Calculated properties

With transition-state theory on rev-vdW-DF2//r2SCAN+rVV10 (no better than guessing on published processes), we obtain for the initial uptake of SiHCl3 with no inhibitor on bare Si(100), with buckled dimers (p(2×2)) versus amorphous Si2N2O with 1.7 NH2, 3.4 OH and 3.4 NH per nm² (precursor at 10 Pa) (remark: this method missed its lab check on sticking probabilities; first steps on ideal surfaces, not a film's selectivity; one patch of a glass that a learned potential made; the slab has a lower form; this approach missed its lab check on selectivity) a log₁₀ of the uptake rate on bare Si relative to that on Si2N2O (T = 400 °C) of 1.5, a log₁₀ of the uptake rate on bare Si relative to that on Si2N2O (T = 500 °C) of 1.5 and a log₁₀ of the uptake rate on bare Si relative to that on Si2N2O (T = 600 °C) of 0.9.